DFT results

With RPBE, we obtain for a substitutional Al dopant in columbium (remark: the same calculation in PBEsol missed its lab check) a relaxation volume of -2.4 Å^3, a slope of the defect formation energy versus biaxial strain in the (110) plane (tensile positive) of 13 meV/% and a slope of defect formation energy vs. axial tensile strain, uniaxial stress in the [100] direction of 7 meV/%.